formula & system & functional & remark & Ga 2p core-level shift (CLS) averaged over 7 Ga sites and referenced to the mean Ga binding energy in the defect-free film [eV] & ΔE$_B$(Ga 2p) relative to the Ga average in the defect-free film (minimum of 7 Ga sites) [eV] & maximum ΔE$_B$(Ga 2p) over 7 Ga-occupied sites, referenced to the mean for Ga in the defect-free film [eV] & 1σ of the Ga 2p CLS (N = 7 sites with Ga as that atom) [eV] & In 3d core-level shift (CLS) averaged over 8 In sites and referenced to the mean In binding energy in the defect-free film [eV] & ΔE$_B$(In 3d) relative to the In average in the defect-free film (minimum of 8 In sites) [eV] \\
\hline
glassy InGaZnO$_4$ & nearest metal to an H on metal at an O vacancy holding two H (charge 0) & r2SCAN ΔSCF & not checked against measurements; a learned potential made the glass; some sites include a lasting rearrangement of the glass & 0.08 & -0.29 & 0.27 & 0.20 & 0.04 & -0.22 \\